TASK gives an O vacancy with 2 N in place of 2 O beside it near the interface of amorphous HfO2 on amorphous In2O3 (5.4 Å into the amorphous HfO2 from interface 1) (remark: one site in one model; involves a charge at which two N have bonded as N2 or its anion; the defect moves or rebonds away from this site; includes a wider rearrangement of the stack; an unsure charge correction; the same calculation in HSE06 missed its lab check) a transition level above valence band of amorphous In2O3 (+6/+4) of 1.84 eV.